Calculated properties

In3Au2Sb in R3m, (0001)-plane biaxial strain: -2.25% by GGA-PBE → density of states N(E) averaged over approximately EF ± 0.2 eV 0.403 states/eV per atom, mean biaxial stress (tension positive) -1.292 GPa